Calculated properties

formula; symmetry; case; functional; result
Ni4TiSiO8; F-43m; -; r²SCAN; "hole mass (harmonic mean over directions) 1.488 m_e; largest spin moment on one atom 1.633 μB"
rhombohedral Y₃LaO₆; R3; -1.2% biaxial strain in the (0001) plane; GGA-PBE; hole mass (harmonic mean over directions) 1.732 m_e